{"formula": "RuCoP2", "sg": "P21/m, #11", "case": "temperature: 1600", "xc": "PET-MAD, by classical dynamics at 300 K", "linear expansion coefficient α at 300 K from uMLIP molecular dynamics [ppm/K]": 13.0}